{"compound": "cubic boron arsenide", "space_group": "F-43m, No. 216", "system": "nearest-neighbor C_As–V_B pair, charge 0, C3v symmetry, local vibrational mode: the highest of 5, 2-fold degenerate", "method": "r²SCAN", "remark": "another spin is lower in r2SCAN", "share of the mode's kinetic energy (on the defect's C)": 0.59, "share of the mode's kinetic energy (on a B 1.62 Å from the defect's C, the highest in share of 3 such)": 0.13, "share of the mode's kinetic energy (on a B 1.62 Å from the defect's C, the 2nd highest in share of 3 such)": 0.13, "share of the mode's kinetic energy (on a B 1.62 Å from the defect's C, the 3rd highest in share of 3 such)": 0.13}
{"compound": "gaseous Sn(NMe2)3", "system": "name: tris(dimethylamido)tin", "method": "G0W0@ωB97X-D3(BJ)//ωB97X-D3(BJ)", "remark": "not checked against measurements", "binding energy of occupied level 13 (counted from the highest, with levels of like energy grouped) [eV]": 16.7, "binding energy of occupied level 14 (counted from the highest, with levels of like energy grouped) [eV]": 19.7, "binding energy of occupied level 15 (counted from the highest, with levels of like energy grouped) [eV]": 20.1, "binding energy of occupied level 16 (counted from the highest, with levels of like energy grouped) [eV]": 22.6, "binding energy of occupied level 17 (counted from the highest, with levels of like energy grouped) [eV]": 27.0}